Calculations on an In atom (bonded to 5 O and 1 H; to 6 O without the defect; 2.31 Å from the defect) at an O vacancy holding one H (charge +1; as H on metal; the missing O was bonded to 3 In; nearest metals In at 2.2 Å, In at 2.2 Å, In at 2.3 Å, In at 3.8 Å and In at 3.8 Å) in am-In2O3 with HSE06 on r2SCAN geometries (remark: such values missed their lab check, which had only other elements; a learned potential made the glass) yield a ¹¹⁵In NQCC (C_Q) of 307 MHz.